Computed values

Crystal & System & Functional & Remark & Solute segregation energy to the free Cu fracture surface relative to a substitutional site in bulk Cu (negative if bound) [eV] \\
\hline
Mo at the coincidence interface of Cu(111) with Si-terminated 3C-SiC(111) & one solute atom per 0.72 nm², matched at 13:9 surface cells, rotated by 13.9°, SiC strained by -1.4% and -1.4% & r2SCAN meta-GGA & not checked against measurements; an idealized interface, with no sites tried inside the SiC; the conductor would break within itself first & -0.18 \\